1. B2SiGe3P2 (C2): RPA@r2SCAN energy relative to the composition-weighted average of BSi2P and BGe2P in their I-42d forms 0.834 meV atom⁻¹